We ran HSE06 on r²SCAN geometries on a Ga atom (bonded to 4 O; 3.33 Å from the defect) at an O vacancy holding two H (charge +2; as one H on metal and a hydroxyl; the missing O was bonded to 2 In and 1 Ga; nearest metals Ga at 1.9 Å, In at 2.3 Å, In at 2.4 Å, In at 3.4 Å and Ga at 3.5 Å) in amorphous In-Ga-O with In:Ga = 1:2 (remark: such values missed their lab check; a learned potential made the glass; includes a lasting rearrangement of the glass) and found that its ⁷¹Ga quadrupole coupling C_Q (eQV_zz/h) is 3.3 MHz. When a Ga atom (with a share of the trapped electrons; neighbours O at 1.86, 1.86 and 1.95 Å; nearest metal In at 2.59 Å; 3.9 Å from the defect) at interstitial H (charge -1; as a hydroxyl; nearest metals Ga at 2.5 Å, Zn at 2.5 Å, Ga at 2.5 Å, Ga at 2.5 Å and Ga at 2.7 Å) in amorphous In-Ga-Zn oxide (In:Ga:Zn = 1:4:1) is calculated with LAK on r²SCAN geometries (remark: such values missed their lab check; a learned potential made the glass; metals trap two of the electrons, and in HSE06 such forms are almost never as stable as charge +1; includes a lasting rearrangement of the glass; the sign means little, as η is near 1), the ⁷¹Ga quadrupole coupling C_Q (eQV_zz/h) is 25.6 MHz and the quadrupolar asymmetry parameter ηQ is 0.93. When a Ga atom (bonded to 4 O at 1.81 to 1.86 Å) (the higher in coupling of 2 such) in amorphous Ga-Zn-O with Ga:Zn = 5:1 (melt-quench model no. 5, without defects) is calculated with r2SCAN meta-GGA (remark: such values missed their lab check; a learned potential made the glass), the ⁷¹Ga quadrupole coupling C_Q (eQV_zz/h) is 15.7 MHz and the quadrupolar asymmetry parameter ηQ is 0.36. When a Ga atom (bonded to 5 O; 3.39 Å from the defect) at interstitial H (charge -1; as H on metal; nearest metals Ga at 1.5 Å, Ga at 2.6 Å, Ga at 2.6 Å, Ga at 2.7 Å and Ga at 3.4 Å) in amorphous Ga2O3 is calculated with r2SCAN meta-GGA (remark: such values missed their lab check; a learned potential made the glass; usually not the lowest form at this charge), the ⁷¹Ga quadrupole coupling C_Q (eQV_zz/h) is -27.1 MHz and the quadrupolar asymmetry parameter ηQ is 0.24. When a Ga atom (bonded to 4 O at 1.82 to 1.90 Å) (the higher in coupling of 2 such) in amorphous In-Ga-O with In:Ga = 1:5 (melt-quench model no. 7, without defects) is calculated with r2SCAN meta-GGA (remark: such values missed their lab check; a learned potential made the glass), the ⁷¹Ga quadrupole coupling C_Q (eQV_zz/h) is 22.9 MHz and the quadrupolar asymmetry parameter ηQ is 0.21. We ran LAK on r²SCAN geometries on a Ga atom (bonded to 4 O; 2.79 Å from the defect) at interstitial H (charge -1; as a hydroxyl; nearest metals Ga at 2.4 Å, Ga at 2.8 Å, Zn at 2.8 Å, In at 2.9 Å and In at 3.1 Å) in amorphous In-Ga-Zn oxide (In:Ga:Zn = 2:3:1) (remark: such values missed their lab check; a learned potential made the glass; it may ionize in a larger cell; metals trap two of the electrons, and in HSE06 such forms are almost never as stable as charge +1; includes a lasting rearrangement of the glass; the sign means little, as η is near 1) and found that its ⁷¹Ga quadrupole coupling C_Q (eQV_zz/h) is 16.6 MHz. We ran HSE06 on r²SCAN geometries on a Ga atom (bonded to 5 O at 1.86 to 2.03 Å) in amorphous Ga-Zn-O with Ga:Zn = 2:1 (melt-quench model no. 4, without defects) (remark: such values missed their lab check; a learned potential made the glass) and found that its ⁷¹Ga quadrupole coupling C_Q (eQV_zz/h) is -8.4 MHz.